Simulation summary

As2Ga2In3P3 (space group Imm2, #44), (001) biaxial strain, ε∥ = +1%, ε⊥ = 0 by PBEsol -> mean NN distance 2.492 angstrom, shortest In–X distance (X in the first shell) 2.551 angstrom, longest In bond length in the first coordination shell 2.617 angstrom
Ca2O6TaTi (space group Fm-3m, #225), cell parameters taken from Sr2TaTiO6 by PBEsol -> mean NN distance 2.140 angstrom, average distance from the Ca site to its 12 nearest neighbors 2.803 angstrom
NbSe2Br2 (space group C2/m), +3.6% biaxial strain in the (001) plane, other dimensions held by PBE+D3(BJ) -> mean NN distance 2.566 angstrom, shortest Br–X distance (X in the first shell) 2.790 angstrom, longest Br bond length in the first coordination shell 2.819 angstrom
InAlAsBi (space group R3m), on the lattice of InAlAsSb by PBEsol -> mean NN distance 2.538 angstrom, average distance from the Bi site to its 4 nearest neighbors 2.712 angstrom